First-principles data

## Ta(110)/Cu(111) bcc/fcc interface, the lowest in energy of 3 small samples, listed from the bottom up, matched at 10:14 surface cells, strained by up to 1.6%, each crystal's close-packed rows turned from the last one's by 9°, with about 25% of the atoms exchanged at random between the two interfacial planes
RPBE results
remark: the same calculation in r2SCAN missed its lab check; the mixing is imposed, and needn't be stable
Cu-on-Ta work of adhesion (unmixing energy included): 2.32 J m⁻²

## Si(110), with one H on each top Si atom, band of the Mo-Cl stretch of Cl bonded to Mo (mixed with the motion of the slab's own bonds; one mode per cell) at the reacting site after the step Si-H* + MoO2Cl2 → Si-MoO2Cl* + HCl, 1.3 nm² cell
r²SCAN+rVV10 results
remark: the product may have lower forms
mean length of the bonds involved in the stretch: 2.261 Å
interatomic force constant along the bond axis, from the Cartesian Hessian: 16.0 eV/Å²
relative weight of the specified vibration in the band: 42 %

## gas-phase dissociative ionization e⁻ + SiMe3(NHSiMe3) → SiMe3 + NHSiMe3⁺ (rearranged) + 2 e⁻
B2GP-PLYP-D3(BJ)//ωB97X-D3(BJ) results
remark: not checked against measurements
0 K thermochemical threshold energy: 10.54 eV

## e + Mo(CO)₃(PF₃) → PF₃ + Mo(CO)₃+ + 2e (dissociative ionization, gas phase)
PBE0-D3(BJ)//ωB97X-D3(BJ) results
remark: not checked against measurements
0 K thermochemical threshold energy: 9.57 eV

## PhSH adsorbed on hydroxylated anatase TiO2(001), with 4.7 terminal OH per nm², coverage 0.78 per nm², intact
r²SCAN+rVV10 results
remark: the real surface's reconstruction is left out
min. d(H···S), H-bond with surface O-H as the donor: 2.19 Å
largest adsorption-induced change in S-C bond length: 0.013 Å

## single interstitial Ni atom in a-CaMgSi₂O₆, charge -1, Fermi level at mid-gap, mean over cells' lowest sites
r²SCAN+rVV10 on r²SCAN geometries results
remark: not checked against measurements; a learned potential made the glass
heat of solution relative to bulk Ni: 3.67 eV
solution energy relative to a free Ni atom: -1.17 eV

## adsorbed SiBr₂Cl on the Mo–Si-terminated t-MoSi₂(110) surface (t = tetragonal)
optB88-vdW//rev-vdW-DF2 results
remark: the same calculation in rev-vdW-DF2 missed its lab check
formation energy ΔEf with respect to gaseous HCl, SiH₄, HBr and H₂: -4.49 eV

## pristine platinum (111) substrate, C atom (in CO; bonded to O, and to 3 Pt of the surface) of the adsorbed product of the step Mo(CO)6 → Mo(CO)5* + CO*, coverage 0.94 per nm²
PBEsol ΔSCF on r²SCAN+rVV10 geometries results
remark: not checked against measurements; the program warned about the relaxation's electronic state; the product may have lower forms
chemical shift ΔEb of the C 1s photoelectron line after adding the work function of the surface without adsorbates, taking C attached to O and Mo in gas-phase Mo hexacarbonyl as zero: -1.71 eV

## amorphous In-Ga-Zn oxide (In:Ga:Zn = 5:1:6), O atom (bonded to 2 In, 1 Ga and 1 Zn; 2.49 Å from the defect) at an O vacancy (charge +2; the missing O was bonded to 1 In, 1 Ga and 2 Zn; nearest metals Zn at 2.0 Å, Ga at 2.1 Å, In at 2.3 Å, Zn at 2.8 Å and Zn at 3.0 Å)
DFT (r2SCAN) results
remark: not checked against measurements; a learned potential made the glass; without the cell's charged background, about 0.2 eV higher per unit of positive charge; with the core hole its sign may differ
initial-state oxygen 1s core-electron binding energy minus its mean value in the film without defects: 0.68 eV
initial-state O 1s core-level binding energy shift relative to the same atom in the defect-free structure: 0.62 eV

## an isolated pair of neutral F and Sb atoms, lowest electronic state found, relative to the separate atoms
scalar-relativistic Hartree-Fock results
remark: not checked against measurements
interaction energy at a separation of 0.2 Å: 8440.5 eV
interaction energy at a separation of 0.25 Å: 5197.5 eV
interaction energy at a separation of 0.3 Å: 3422.0 eV
interaction energy at a separation of 0.35 Å: 2386.7 eV
interaction energy at a separation of 0.4 Å: 1721.4 eV
interaction energy at a separation of 0.45 Å: 1253.4 eV

## gas-phase dissociation As(iPr)Cl2⁻ → As(iPr)Cl⁻ + Cl
ωB97M-V//ωB97X-D3(BJ) results
remark: not checked against measurements
D(0 K): 3.41 eV

## the gas-phase dissociative ionization e⁻ + tmeda → (CH3)2NCH2CH2 + NMe2⁺ + 2 e⁻, parent molecule: tetramethylethylenediamine
CCSD(T)//ωB97X-D3(BJ) results
remark: a ground state's spin is unsure; the ion is taken intact, though it has a lower isomer
0 K thermochemical threshold energy: 12.25 eV